Computed values

Calculations on the ligand transfer O* + PF5 → O-PF4* + F*, which hands F to a top Mg atom (originally bonded to 5 O) on bare MgO(100) surface (1.41 nm² cell) with r²SCAN+rVV10 (remark: includes a rearrangement of the surface) yield a length of the F–Mg bond formed in the reaction, in the product geometry of 2.02 Å and a length of the P–O bond formed in the reaction, in the product geometry of 1.53 Å.